Simulation summary

According to DFT (PBEsol), monoclinic Al2GaInP4 [Pm] has an electron band mass of 0.26 mₑ.

At the DFT (PBEsol) level, tetragonal CdCu2Se4Si [I-4] shows an electron band mass of 0.06 mₑ.

At the DFT (r2SCAN) level, a two-dimensional (2D) nanosheet of Al4S2SeTe shows an electron band mass of 0.44 mₑ.

According to r²SCAN+D3(BJ)-ATM, monoclinic AlGa4N6Sc [Cm] (-3.6% uniaxial deformation along [001]) has an electron band mass of 0.24 mₑ.

At the DFT (PBE) level, monoclinic AlGaInO6Sc [Cm] shows an electron band mass of 0.34 mₑ.

According to DFT (PBEsol), Zn3GaAlO6 [R3m] (+1.5% uniaxial strain along [0001]) has an electron band mass of 0.22 mₑ.

At the DFT (PBEsol) level, orthorhombic AlN2Sc [Pna21] ((100) in-plane biaxial strain of -1.5%) (remark: doubtful) shows an electron band mass of 1.03 mₑ.

According to DFT (PBE), BiIn2GaO6 [R3] has an electron band mass of 1.06 mₑ.